NaCo3Ge4 (R-3m) / r²SCAN / ΔEf -0.03 eV per atom
YPa3N4 (P4/nmm) / r²SCAN / ΔEf -1.82 eV per atom
tetragonal Ni5PdAl2 intermetallic (P4/mmm) / r²SCAN / ΔEf -0.44 eV per atom
tetragonal TiTa2 intermetallic (P4_2/mnm) / r²SCAN / ΔEf 0.04 eV per atom
Nb3Ni2Si (Fd-3m) / r²SCAN / ΔEf -0.42 eV per atom
wulfenite (PbMoO4) (I41/a) / r²SCAN / ΔEf -1.97 eV per atom; vs measured: formation enthalpy -1052.3 kJ/mol (wulfenite, 298 K)
rhombohedral potassium silver vanadium fluoride KAgV2F12 (R-3) / r²SCAN / ΔEf -2.83 eV per atom
cubic strontium bismuth oxide Sr2Bi2O7 (Fd-3m) / BEEF-vdW / ΔEf -1.72 eV per atom
monoclinic cesium cadmium sulfide Cs2Cd3S4 (C2) / r²SCAN / ΔEf -1.03 eV per atom
orthorhombic Hf2N2Te (Immm) / HSEsol / ΔEf -1.62 eV per atom
monoclinic magnesium gold oxide MgAu2O4 (C2/c) / r²SCAN / ΔEf -0.97 eV per atom
trigonal CsRb2NaW2S8 (P-3m1) / HSE06+D3 / ΔEf -1.00 eV per atom
monoclinic GeSi11C12 (Pm) / r2SCAN+rVV10 / ΔEf -0.26 eV per atom
triclinic gadolinium copper oxide Gd3CuO6 (P-1) / r2SCAN+U / ΔEf -3.02 eV per atom
ScSbO3 (R-3) / r2SCAN+rVV10 / ΔEf -2.63 eV per atom
MgNiGa (P4/nmm) / PBEsol / ΔEf -0.29 eV per atom
rhombohedral zirconium titanium carbide Zr3TiC4 (R-3m) / r²SCAN / ΔEf -0.95 eV per atom
hexagonal barium platinum titanium oxide Ba3Pt2TiO9 (P6_3/mmc) / r²SCAN / ΔEf -2.30 eV per atom
tetragonal calcium beryllium oxide CaBeO2 (I-42d) / r2SCANh / ΔEf -2.92 eV per atom
tetragonal MgCdSi2As4 (I-4) / HSE06 / ΔEf -0.29 eV per atom
orthorhombic potassium palladium phosphide K2PdP2 (Cmcm) / r2SCAN+rVV10 / ΔEf -0.62 eV per atom
gamma-Ca2SiO4 (Pnma) / r²SCAN / ΔEf -3.33 eV per atom; vs measured: formation enthalpy -539 kcal/mol (γ, single crystal, 298 K)
trigonal silver gold fluoride Ag7AuF4 (P3m1) / r²SCAN / ΔEf -0.82 eV per atom
rock-salt YS / r2SCAN+rVV10 / ΔEf -2.31 eV per atom
monoclinic CsRbHf4Zr4N10 (P2/m) / r2SCAN+rVV10 / ΔEf -1.75 eV per atom
monoclinic Cs2Ga2O(BO3)2 (P2_1/c) / r²SCAN / ΔEf -2.33 eV per atom
hexagonal zirconium aluminum carbide Zr4AlC3 (P6_3/mmc) / r²SCAN / ΔEf -0.89 eV per atom
orthorhombic GeSi7 (Pbam) / r2SCAN+rVV10 / ΔEf 0.05 eV per atom
monoclinic chromium tungsten oxide CrWO4 (P2_1/c) / r2SCAN+U / ΔEf -2.26 eV per atom
tellurite (TeO2) / r2SCAN+rVV10 / ΔEf -1.11 eV per atom; vs measured: formation enthalpy -323 kJ/mol (orthorhombic)
triclinic CuMg31Ti7NbN32 (P1) / r2SCANh / ΔEf -1.13 eV per atom
orthorhombic Ag2SO4 (Fddd) / r²SCAN / ΔEf -0.99 eV per atom; vs measured: formation enthalpy -715 kJ/mol, or -1.06 eV/atom (orthorhombic, 298 K)